Simulation summary

Compound & Method & Shortest interatomic distance across the interface [angstrom] & Interface dipole [eV] \\
\hline
film of AlB2-type yttrium disilicide (10-10) on AlInAs$_2$(100) [zincblende (110)] & r2SCAN+rVV10 & 2.39 & 0.206 \\